Computed values

## dissociative (e,2e) reaction of gas-phase GaOCl leading to neutral GaCl and the O⁺ ion
r2SCAN-D4//ωB97X-D3(BJ) results
remark: not checked against measurements
thermochemical threshold energy at 0 K: 16.94 eV

## gas-phase ion-pair formation e⁻ + SiH3(hfac) → SiH3⁺ + hfac⁻ + e⁻, hfac: hexafluoroacetylacetonato
ωB97M-V//ωB97X-D3(BJ) results
remark: not checked against measurements
thermochemical threshold energy at 0 K: 8.15 eV

## dissociative (e,2e) ionization of gas-phase Rh(OH)3 to OH⁺ and neutral Rh(OH)2
PBE0-D3(BJ)//ωB97X-D3(BJ) results
remark: not checked against measurements
thermochemical threshold energy at 0 K: 15.60 eV

## gas-phase dissociative ionization e⁻ + Cu(NHMe) → Cu + NHMe⁺ (rearranged) + 2 e⁻
B2GP-PLYP-D3(BJ)//ωB97X-D3(BJ) results
remark: not checked against measurements
thermochemical threshold energy at 0 K: 8.13 eV

## the gas-phase dissociative electron attachment e⁻ + Hf(NMe2)(OH)3 → Hf(OH)3 + NMe2⁻
r2SCAN-D4//ωB97X-D3(BJ) results
remark: not checked against measurements
thermochemical threshold energy at 0 K: 3.33 eV

## the gas-phase dissociative electron attachment e⁻ + Ge(OMe)4 → Ge(OMe)3⁻ + OCH3
PBE0-D3(BJ)//ωB97X-D3(BJ) results
remark: not checked against measurements
thermochemical threshold energy at 0 K: 1.18 eV

## the gas-phase dissociative ionization e⁻ + Ru(N2) → Ru⁺ + N2 + 2 e⁻
r2SCAN-D4//ωB97X-D3(BJ) results
remark: not checked against measurements; an atom's spin-orbit lowering may be too small
thermochemical threshold energy at 0 K: 8.47 eV

## dissociative attachment process e + SiH2Br → Br⁻ + SiH2 in the gas phase
B2GP-PLYP-D3(BJ)//ωB97X-D3(BJ) results
remark: not checked against measurements
thermochemical threshold energy at 0 K: -0.18 eV

## dissociative attachment process e + PbI3 → I⁻ + PbI2 in the gas phase
r2SCAN-D4//ωB97X-D3(BJ) results
remark: not checked against measurements
thermochemical threshold energy at 0 K: -2.24 eV

## the gas-phase ion-pair formation e⁻ + MoCl5(NH2) → MoCl5⁻ + NH2⁺ + e⁻
r2SCAN-D4//ωB97X-D3(BJ) results
remark: not checked against measurements
thermochemical threshold energy at 0 K: 8.75 eV

## the gas-phase dissociative electron attachment e⁻ + Co(allyl)(CO)3 → Co(allyl)(CO)2⁻ + CO
B2GP-PLYP-D3(BJ)//ωB97X-D3(BJ) results
remark: not checked against measurements; the double hybrid and the other functionals disagree; spin-contaminated
thermochemical threshold energy at 0 K: 2.20 eV

## gas-phase dissociative ionization e⁻ + AgCl(CNMe) → Ag(CNMe) + Cl⁺ + 2 e⁻, CNMe: methyl isocyanide
ωB97M-V//ωB97X-D3(BJ) results
remark: not checked against measurements
thermochemical threshold energy at 0 K: 17.60 eV

## gas-phase dissociative ionization e⁻ + HfMeCl2 → HfMeCl + Cl⁺ + 2 e⁻
CCSD(T)//ωB97X-D3(BJ) results
remark: not checked against measurements; spin-contaminated
thermochemical threshold energy at 0 K: 18.10 eV

## gas-phase dissociative electron attachment e⁻ + MgCl(SMe) → Mg(SMe)⁻ + Cl
CCSD(T)//ωB97X-D3(BJ) results
remark: not checked against measurements
thermochemical threshold energy at 0 K: 3.34 eV

## gas-phase dissociative ionization e⁻ + SiCl2(OMe) → SiCl(OMe)⁺ + Cl + 2 e⁻
ωB97M-V//ωB97X-D3(BJ) results
remark: not checked against measurements
thermochemical threshold energy at 0 K: 11.72 eV

## the gas-phase dissociative ionization e⁻ + GaCl2(NSi2H6) → GaCl2⁺ + NSi2H6 + 2 e⁻
r2SCAN-D4//ωB97X-D3(BJ) results
remark: not checked against measurements
thermochemical threshold energy at 0 K: 11.91 eV